Computed values

the reaction Ru(chd)(CO)3* → Ru(chd)(CO)2* + CO* on Ru(10-15) precovered with 1.2 chd per nm² (1.69 nm² cell, chd: 1,3-cyclohexadiene) was studied in RPBE//rev-vdW-DF2 (remark: an adsorbed state may be short-lived), where its reaction barrier measured from the adsorbed reactant equals 0.40 eV.

a normal Si-Si bond with added nitrogen near the Si(001)/SiO₂ interface in model 2 (1.9 Å into the Si from interface 1) was studied in r²SCAN (remark: one site in one model; not checked against measurements), where its dissociation energy for release of a free N atom, defect charge q = 0 in both initial and final states equals 5.76 eV.

initially clean amorphous HfO₂ after adsorption of 7.5 HCl/nm² (1.20 nm² cell) was studied in r2SCAN+rVV10 (remark: a rebuilt layer, which a real surface needn't reach; from a provisional projection; one patch of a glass that a learned potential made), where its initial-state average ICOHP of the back bonds to O left unbroken, for surface Hf that gains 1 added Cl neighbors equals -5.38 eV.

Al on B's site next to B on N's site in h-BN (P63/mmc) (at the measured lattice, charge +1, spin 1/2, about Cs symmetry, nucleus: N with 3 B at 1.45 Å, 3.15 Å from the atom with the most spin, mean of 2 alike) was studied in HSE, where its ¹⁴N Fermi contact hyperfine constant equals 2.79 MHz, its dipolar hyperfine coupling T of ¹⁴N (A∥ = A_iso + 2T) equals 1.17 MHz, its ¹⁴N nuclear quadrupole coupling constant equals 0.05 MHz, its spin density integrated over the atom's Voronoi cell equals 0.021 electrons, its PAW-sphere s spin population of the atom equals 0.001 electrons and its integrated p spin density inside the atomic PAW sphere equals 0.013 electrons.

gaseous SiI4 (name: silicon tetraiodide) was studied in binary-encounter-Bethe (BEB) theory on G0W0 levels//ωB97X-D3(BJ) (remark: not checked against measurements), where its electron-impact ionisation rate coefficient for Maxwellian electrons at kT = 2 eV equals 1.3e-15 m³/s, its electron-impact ionisation rate coefficient for Maxwellian electrons at kT = 3 eV equals 9.6e-15 m³/s, its electron-impact ionisation rate coefficient for Maxwellian electrons at kT = 5 eV equals 5.4e-14 m³/s and its electron-impact ionisation rate coefficient for Maxwellian electrons at kT = 10 eV equals 2.3e-13 m³/s.

3C-SiC (F-43m) with V on 3.12% of the C sites (1.5×10²¹ cm⁻³) (periodic array of neutral dopants, at the undoped r2SCAN lattice, site symmetry 3m, no spin-orbit coupling) was studied in r²SCAN (remark: not checked against measurements; its carriers are neither clearly free nor bound; the valence band edge is ill-defined), where its calculated lowest maj.-spin in-gap IB mean energy, E − E_VBM equals 0.36 eV, its calculated bottom of the lowest in-gap impurity band (majority spin) above the VBM equals 0.18 eV, its calculated upper band edge of the lowest majority-channel dopant band within the bandgap, referenced to the VBM equals 0.51 eV, its filling of the lowest majority-spin dopant-induced band inside the gap equals 100 %, its V weight of the lowest majority-spin impurity band in the band gap equals 46 % and its V-neighbor fraction of the lowest majority-spin IB in the gap equals 18 %.

Within ωB97X-D3(BJ), the pre-reaction complex of the gas-phase protolysis WO(NH₂)₂Cl₂ + NH₃ → WO(NH₂)₃Cl + HCl (singlet) is found to have a r(H–Cl) for the bond made in the reaction of 2.71 Å and a MBO(H–Cl) for the bond formed during the reaction of 0.00.

Within r²SCAN, a Ti atom occupying a Ga lattice site in monoclinic Ga₂O₃ (on the Ga site with 6 O neighbours at a mean 2.00 Å, net spin 0 μB at charge +1 and 1 μB at charge 0) is found to have a ΔQ (+1/0) of 1.51 amu^½ Å and a maximum ionic displacement between the +1 and 0 charge states of 0.11 Å.

Within harmonic transition-state theory on rev-vdW-DF2, the Al-terminated NiAl(100) surface reaction Cp → cyclo[CCHCHCHCH] + H (all species adsorbed) (remark: this method missed its lab check on barriers; a much lower path may exist) is found to have a 200 °C forward rate constant, log10(k/s⁻¹) of -2.0, a 300 °C forward rate constant, log10(k/s⁻¹) of 0.6, a 400 °C forward rate constant, log10(k/s⁻¹) of 2.5 and a lg(k_rev/s⁻¹) at 300 °C, site-normalised, unit coverages of 0.9.

interstitial H near the a-La₂O₃/a-HfO₂ interface (5.3 Å into the amorphous La2O3 from interface 2, bonded to 1 La + 1 O at charge +1, bonded to 3 La at charge -1) was studied in HSE (remark: one site in one model; the H stays a proton, with its electrons on the stack's own atoms; this method missed its lab check), where its isotropic HFCC (139La) of the atom with the largest spin population, charge state 0 equals 429.6 MHz.

Within ωB97M(2)//PBE0-D3(BJ), the gas-phase reaction [IrCl(cod)]2 → 2 IrCl(cod) (cod: 1,5-cyclooctadiene) (remark: not checked against measurements) is found to have a ΔH_298K of dissociation of 290.0 kJ mol⁻¹.

monolayer α-In₂Se₃-type In₂SeTe₂ whose planes run Se, In, Te, In, Te from the bottom (relaxed from a polar start, fourfold metal below and sixfold above) was studied in HSE06 on r2SCAN+rVV10 geometries (remark: not checked against measurements; another form is lower than the polar one), where its calculated energy gap equals 0.36 eV.

Within LAK on r2SCAN geometries, a Zn atom (bonded to 4 O; 3.70 Å from the defect) at an O vacancy holding one H (charge -1; as H on metal; the missing O was bonded to 4 Zn; nearest metals Zn at 1.7 Å, Zn at 2.0 Å, Zn at 2.3 Å, Zn at 2.7 Å and Zn at 3.3 Å) in amorphous gallium-zinc oxide (1:2 Ga:Zn) (remark: such values missed their lab check; a learned potential made the glass; it may ionize in a larger cell; metals trap two of the electrons, and in HSE06 such forms are almost never as stable as charge +1; includes a lasting rearrangement of the glass) is found to have a ⁶⁷Zn quadrupolar coupling constant C_Q of 29.4 MHz.

A Zn atom (bonded to 4 O; 3.92 Å from the defect) at interstitial H (charge +1; as a hydroxyl; nearest metals In at 2.5 Å, In at 2.5 Å, In at 2.6 Å, In at 2.7 Å and In at 3.5 Å) in amorphous indium-zinc oxide (1:2 In:Zn) was studied in r²SCAN (remark: not checked against measurements; a learned potential made the glass; includes a lasting rearrangement of the glass; without the cell's charged background, about 0.2 eV higher per unit of positive charge; with the core hole its sign may differ), where its initial-state contribution to the Zn 1s binding energy shift from the average over Zn atoms in the defect-free film equals -0.04 eV and its defect-induced initial-state shift in the Zn 1s binding energy of the same atom equals 0.10 eV.

the cleavage of the Si–N bond of the silicon nitride cluster model SiF₃-NHSi(NH₂)₃ by H₃PO₄ in aqueous solution (3 further explicit waters, etchant at 1 mol/L, associative path) was studied in ωB97M-V/C-PCM//B3LYP-D4 (remark: this method missed its lab check), where its reactant-complex free energy at 25 °C, referenced to the free reactants equals 4.0 kJ mol⁻¹, its ΔG of TS1 for Si-O bond formation at 25 °C with respect to the separate reactants equals 13.7 kJ mol⁻¹, its Gibbs energy change from the separated reactants to the first intermediate (adduct) at 25 °C equals -19.9 kJ mol⁻¹, its free energy at 25 °C of the second activated complex (2 hydrogen transfers) relative to the sum of the individual reactant free energies equals 19.1 kJ mol⁻¹, its G_rel of intermediate 2 (adduct, 25 °C, reference: reactants at infinite separation) equals -23.2 kJ mol⁻¹ and its G(TS3, Si-N breaking) − ΣG(isolated reactants) at 25 °C equals -15.4 kJ mol⁻¹.

Within HISS, a pair made of a Mg atom occupying a Hf lattice site and H in an interstitial position in ZrHfO₄ (No. 7) (net spin 1 μB at charge -2 and 0 μB at charge -3) (remark: one charge is never the lowest (negative U); the pair isn't bound at some charges; the host also self-traps holes; such values missed their lab check) is found to have a photon energy of vertical emission on hole capture at charge -3, if radiative of 1.28 eV.

Within HISS, (V_N + H) near the interface of polar-oriented GaN with overlying Si₃N₄ (1.4 Å into the amorphous Si3N4 from interface 2, the N face, (000-1), of GaN against Si3N4) (remark: one site in one model; shallow levels aren't counted; the passivant doesn't stay bonded at the defect; its depth differs with its charge) is found to have a stable charge state at the VBM of GaN of 2 e and a stable charge state at the CBM of GaN of 0.00 e.

the gas-phase reaction CoCp2 + SiCl(OSiH3)3 → CoCpCl + Si(OSiH3)3(cyclo[CHCHCHCHCH]) (second reactant: a molecular model of a chloride; surface modeled: silica) was studied in PW6B95-D3(BJ)//ωB97X-D3(BJ) (remark: not checked against measurements; part of the path wasn't followed, so the barrier may be higher), where its 298 K activation enthalpy for the doublet channel measured from the separated-reactant asymptote equals 147.1 kJ mol⁻¹.

S hopping between interstitial positions in Ta (No. 229) (at the highest saddle for diffusion in three dimensions, S next to 8 Ta) was studied in r²SCAN, where its closest S-Ta contact equals 2.30 Å, its distance between the S atom and the closest Ta site of the perfect lattice equals 1.85 Å and its S hop length equals 1.65 Å.

Within RPBE//r2SCAN+rVV10, a neutral Mg atom on Ga's site in GaAs (001) (clean, c(4x4) beta reconstruction) (1.28 nm² cell) (remark: r2SCAN+rVV10 missed its lab check; may include the trapping of the dopant's carrier) is found to have a segregation energy from the ninth to the third atomic layer (negative if favorable) of -0.17 eV, a subsurface segregation energy from the ninth to the fifth atomic plane (negative if favourable) of 0.05 eV and a segregation energy from the ninth to the seventh atomic layer (negative if favorable) of -0.01 eV.

A Zn atom (bonded to 4 O; 3.56 Å from the defect) at an O vacancy (charge 0; the missing O was bonded to 1 In and 2 Zn; nearest metals Zn at 1.7 Å, Zn at 1.8 Å, In at 1.8 Å, In at 3.2 Å and Ga at 3.5 Å) in amorphous In-Ga-Zn oxide (In:Ga:Zn = 3:1:2) was studied in LAK on r2SCAN geometries (remark: such values missed their lab check; a learned potential made the glass), where its ⁶⁷Zn quadrupolar coupling constant C_Q equals -31.2 MHz.

Mo((CH₃)₃CN)2(N(CH₃)₂)2* dissociating to Mo(CH₃C(CH₂)(CH₃)N)((CH₃)₃CN)(N(CH₃)₂)2* + H* on Mo(321) with θ(O) = 7.8 nm⁻² (1.67 nm² cell) was studied in harmonic transition-state theory on RPBE//rev-vdW-DF2 (remark: the layer rearranges into a higher form than its reference, and a lower one may exist; may be too fast, as any rise to the separated fragments isn't counted), where its log10(reaction probability per collision from the gas) at 300 °C, site blocking by the layer ignored equals -31.4.

The reaction Hf* + 4 F* + 3 CH3OH(g) → Hf vacancy + HfF(OCH3)3(g) + 3 HF(g) at a top Hf atom (originally bonded to 6 F) on HfF4(-111) (1.78 nm² cell) was studied in rev-vdW-DF2//r2SCAN+rVV10 (remark: r2SCAN+rVV10 missed its lab check on which materials etch), where its energy of the overall reaction per atom removed equals 3.58 eV.

Within PBE0-D3(BJ)/SMD//B3LYP-D4, the aqueous reaction between the OH⁻ anion and Si(SiH₃)₃-H (a cluster analogue of silicon) that breaks the Si–H bond (6 further explicit waters, etchant at 1 mol/L, associative path) (remark: this method missed its lab check) is found to have a reactant-complex free energy at 25 °C, referenced to the free reactants of 28.2 kJ mol⁻¹, a ΔG of TS1 for Si-O bond formation at 25 °C with respect to the separate reactants of 56.6 kJ mol⁻¹, a relative Gibbs energy of the intermediate adduct (25 °C, separated reactants taken as zero) of 41.0 kJ mol⁻¹, a Gibbs free energy of TS2 (Si–H bond cleavage with H transfer) relative to the separated reactants at 25 °C of 77.8 kJ mol⁻¹ and a Gibbs energy ΔG of the post-reactive complex relative to the reactants at infinite separation (25 °C) of -45.9 kJ mol⁻¹.

Within GGA-PBEsol, the band of the O-H stretch of hydrogen-bonded OH bonded to two Al (the higher in wavenumber of 2 such; one mode per cell) at the reacting site after the step O-H* + HfCl4 → O-HfCl3* + HCl on a-Al₂O₃ with 7.2 surface OH sites per nm² (1.1 nm² cell) (remark: one small patch, and a learned potential made the glass; other bonds also changed, which the equation doesn't show; the product may have lower forms) is found to have an average length of the stretching bonds of 1.001 Å.

Within transition-state theory on rev-vdW-DF2//r2SCAN+rVV10, the etch step (*Si)2(*SiBr)SiBr + H(g) → (*Si)(*SiBr)SiHBr + *Si• (H• breaking the Si-Si back bond) on Br-terminated Si(100)-(2×1), one Br per dimer atom (1.18 nm² cell) (remark: r2SCAN+rVV10 missed its lab check on barriers; semilocal DFT tends to lower or remove radicals' barriers; the saddle may be that of another motion) is found to have a log10(rate/s⁻¹) per free site, from the gas at 1 Torr and 25 °C of 5.7, a log10(rate/s⁻¹) per free site, from the gas at 1 Torr and 250 °C of 5.5 and a log10(rate/s⁻¹) per free site, from the gas at 1 Torr and 600 °C of 5.4.

TaI₅* → TaI₄* + I* on Cl-precovered, Si-terminated TaSi₂(101̄2) (7.9 Cl/nm²) (1.53 nm² cell) was studied in RPBE//rev-vdW-DF2 (remark: the surface itself rearranges; counts from the reactant's rearranged layer; the top may be too high, as its layer is in a higher form than the reactant's; may include a further rebuilding of the surface; the clean surface was searched harder than the layer; only an estimate, as no saddle converged; it binds differently on the clean surface; the clean surface's value is doubtful), where its change in transition-state energy from the clean surface, with both energies relative to the gas equals 2.08 eV.

Within r2SCAN with semicore states, an O atom (bonded to 1 In, 1 Ga and 1 Zn at 1.83 to 2.08 Å) in a-InGaZnO (In:Ga:Zn = 3:1:1) (defect-free, quenched sample 8) (remark: such values missed their lab check; a learned potential made the glass) is found to have a ¹⁷O QCC (C_Q) of 4.74 MHz.

the reaction Hf(CH3)2Cp2* + H* → Hf(CH3)Cp2* + CH4* on Hf/N-terminated HfN(100) was studied in harmonic transition-state theory on RPBE//rev-vdW-DF2 (remark: an adsorbed state has a lower form, perhaps behind a barrier; further bonds break past the saddle), where its log10 k_fwd (s⁻¹ per site, unit coverages) at 200 °C equals -9.4, its log10 k_fwd (s⁻¹ per site, unit coverages) at 300 °C equals -5.7 and its log10 k_fwd (s⁻¹ per site, unit coverages) at 400 °C equals -3.0.

gaseous SiCl3(OPh) (name: trichloro(phenoxy)silane) was studied in G0W0@ωB97X-D3(BJ)//ωB97X-D3(BJ) (remark: not checked against measurements), where its EB of occupied level 27 (numbered from the HOMO, degenerate levels grouped) equals 32.5 eV.

An O atom (bonded to 1 H at 0.96 Å, 1 Ga at 1.86 Å and 1 Zn at 2.02 Å; bonded to the added H; 0.4 Å into the amorphous InGa3Zn2O8 from the interface) at Si on Ga's site with added H (charge +2; 1.8 Å into the amorphous InGa3Zn2O8 from the interface) in a stack of all-amorphous HfO₂-on-InGa₃Zn₂O₈ stack was studied in r2SCAN ΔSCF on HSE06 geometries (remark: atoms' shifts narrowly missed their lab check; one small model of the interface; includes a wider rearrangement of the stack), where its O 1s chemical shift from the average binding energy in the bulk-like region of the amorphous InGa₃Zn₂O₈ in the absence of the defect equals 1.83 eV.

Within r²SCAN, a pair made of a P atom occupying a N lattice site and Be in an interstitial position in wurtzite GaN (charge +2) is found to have a Ga Bader charge (mean of 2 atoms, 1.9 Å from defect centre) of 1.41 e, a N Bader charge (mean of 2 atoms, 2.1 Å from defect centre) of -1.84 e, a Bader charge of one Ga atom 2.5 Å from the defect center of 1.59 e, a N Bader charge (mean of 2 atoms, 2.8 Å from defect centre) of -1.60 e, a Bader charge of one Ga atom 2.9 Å from the defect center of 1.60 e and a Bader charge of one N atom 2.9 Å from the defect center of -1.84 e.